Calculated properties

Q: What does SCAN give for La₂CdPtO₆ (R3̄) (+2.4% [11̄00] uniaxial strain)?
A: The theoretical lowest direct bandgap is 2.249 eV.

Task: estimate the PBEsol result for YVS₄ (I4₁/a).
Answer: theoretical lowest direct bandgap 0.386 eV

Q: What does MN15 give for Ga₂Al₅P₄As₃ (R3m)?
A: The theoretical lowest direct bandgap is 4.052 eV.

Q: What does r2SCAN give for NaHgF₃ (R3c)?
A: The theoretical lowest direct bandgap is 2.130 eV.

Task: estimate the rev-vdW-DF2 result for SiF4 (C2/c) (+2% biaxial strain in the (001) plane).
Answer: theoretical lowest direct bandgap 7.835 eV

Task: estimate the rev-vdW-DF2 result for Ti2I5Br (Amm2) (+3% biaxial strain in the (001) plane, other dimensions held) (remark: doubtful: the gap is so narrow that the bands may be crossed or inverted).
Answer: theoretical lowest direct bandgap 0.095 eV

Q: What does r²SCAN+D3(BJ) give for C₂₄H₁₂B₂N₄S₄ (P1̄) (external pressure of 2 GPa)?
A: The theoretical lowest direct bandgap is 0.674 eV.

Task: estimate the revM11 result for SrN₆ (P2₁/m) (+0.5% [100] uniaxial strain).
Answer: theoretical lowest direct bandgap 10.35 eV and median optical transition energy 12.67 eV

Task: estimate the TASK result for CsMg₂Hg₂As₃ (Pmmm).
Answer: theoretical lowest direct bandgap 0.761 eV

Task: estimate the DD-r²SCANH result for CsCaSbCl₆ (P312) (+1% biaxial (0001) strain at constant perpendicular cell length).
Answer: theoretical lowest direct bandgap 6.030 eV and median optical transition energy 10.79 eV

Q: What does r²SCANh give for ScAl₅B₂N₈ (P3m1)?
A: The theoretical lowest direct bandgap is 3.347 eV.

Task: estimate the PBEsol result for HfZrMo₄O₁₆ (C2/m) (+1% [100] uniaxial strain).
Answer: theoretical lowest direct bandgap 2.871 eV

Task: estimate the HSE06 result for AgRbK2Cl4 (P2/m).
Answer: theoretical lowest direct bandgap 4.638 eV and median optical transition energy 11.40 eV

Task: estimate the r²SCAN+D3(BJ)-ATM result for C₁₈Br₂F₁₀N₂S₂ (P2₁/c).
Answer: theoretical lowest direct bandgap 2.319 eV

Q: What does HSE06+D3 give for La₂Te₂S (R3̄m)?
A: The theoretical lowest direct bandgap is 1.907 eV and the reciprocal of the direction-averaged inverse hole effective mass is 1.147 m₀.

Q: What does HSE06 give for K2AgRhCl6 (Fm-3m)?
A: The theoretical lowest direct bandgap is 2.353 eV and the reciprocal of the direction-averaged inverse hole effective mass is 2.540 m₀.

Task: estimate the r2SCAN result for PbSrSc4O8 (P-31m).
Answer: theoretical lowest direct bandgap 3.603 eV

Q: What does GLLB-SC give for Sr₄SeTe₃ (Cmmm) (+2.4% [100] uniaxial strain)?
A: The theoretical lowest direct bandgap is 3.451 eV.

Task: estimate the PBEsol result for Ba₂MgBi₂ (Cmc2₁) (ε = -2.4% along [010], all other strain components zero).
Answer: theoretical lowest direct bandgap 0.567 eV

Q: What does LDA give for B₄AlP₃As₂ (Imm2)?
A: The theoretical lowest direct bandgap is 0.807 eV.

Q: What does revPBE0 give for Ba2GaO3Br (P4/nmm) (at 6 GPa)?
A: The theoretical lowest direct bandgap is 4.548 eV.

Task: estimate the LDA result for C₅H₅I₃GaN (P2₁/c) (at the lattice parameters of C₅H₅Br₃GaN).
Answer: theoretical lowest direct bandgap 2.083 eV

Task: estimate the HSE06 result for ZnAl₂GeO₆ (R3).
Answer: theoretical lowest direct bandgap 5.633 eV

Task: estimate the HSE06+D3(BJ) result for Hf3Ti2S5Se5 (Cm) (-3% biaxial strain in the (010) plane, other dimensions held).
Answer: theoretical lowest direct bandgap 0.560 eV

Q: What does rVV10 give for CI₄ (C2/c) (external pressure of 8 GPa)?
A: The theoretical lowest direct bandgap is 0.637 eV.

Task: estimate the LDA result for LiZrNO (Pmmn).
Answer: theoretical lowest direct bandgap 1.679 eV

Task: estimate the LDA result for In₃Al₂BP₆ (P3m1) (remark: doubtful: the gap is so narrow that the bands may be crossed or inverted).
Answer: theoretical lowest direct bandgap 0.028 eV

Q: What does GW (G₀W₀@HSE06) give for K₃ClBr₂ (P3̄m1)?
A: The theoretical lowest direct bandgap is 7.630 eV.

Q: What does vdW-DF-cx give for MgLa₂SiSe₆ (R3̄)?
A: The theoretical lowest direct bandgap is 0.656 eV.

Task: estimate the r2SCAN result for NaHgN₃O₆ (R3).
Answer: theoretical lowest direct bandgap 2.094 eV

Task: estimate the PBEsol result for Cs₄CuAuAs₂ (C2/m).
Answer: theoretical lowest direct bandgap 0.941 eV

Task: estimate the AM05 result for CsAuO (I4/mmm).
Answer: theoretical lowest direct bandgap 1.274 eV